DFT results

Ba3La4O9 in R3 by DFT-PBEsol -> electron effective mass 0.56 m_0